Formula & Symmetry & System & Method & Remark & Result \\
\hline
single Cr adatom on free-standing monolayer h-BN with one B monovacancy under 4% biaxial tensile strain & - & - & RPBE on r2SCAN+rVV10 geometries & the same calculation in r2SCAN+rVV10 missed its lab check & binding strength at the deepest site, measured from the isolated atom (positive if bound) 8.75 eV; saddle-point energy for permeation relative to the free atom -8.02 eV; energy at the most stable site relative to an adatom on the pristine sheet -8.85 eV; transition-state energy for passing through the sheet, relative to an adatom on the pristine sheet -8.11 eV \\
MoSi2 & No. 139 & W dissolved, Δμi ≤ 0 and vacancy E_f ≥ 0 as the only bounds on the rich limits, no limits from other compounds & r²SCAN & this method missed its lab check; may not be converged with the cell's size; this route is in doubt & activation energy for Mo-vacancy-mediated diffusion at equilibrium under Mo-rich conditions, referenced to the most stable site 10.76 eV; activation energy for Mo-vacancy-mediated diffusion at equilibrium under Si-rich conditions, referenced to the most stable site 9.35 eV \\
gas-phase dissociative electron attachment e⁻ + RhCp(CO)(NMe3) → RhCp(NMe3)⁻ + CO & - & - & ωB97M-V//ωB97X-D3(BJ) & not checked against measurements; the double hybrid and the other functionals disagree; a ground state's spin is unsure & thermodynamic threshold energy at 0 K 2.08 eV \\
a-InGaZnO4 model prepared by cooling at 3 K/ps & - & O atom (bonded to 1 In, 1 Ga and 1 Zn; 2.59 Å from the defect) at interstitial H (charge -1; as a hydroxyl; nearest metals Ga at 2.4 Å, In at 2.5 Å, Zn at 2.6 Å, In at 2.6 Å and Ga at 3.5 Å) & r²SCAN & such values missed their lab check; a learned potential made the glass; metals trap two of the electrons, and in HSE06 such forms are almost never as stable as charge +1; includes a lasting rearrangement of the glass & ¹⁷O QCC (C_Q) 5.55 MHz; EFG tensor asymmetry 0.17 \\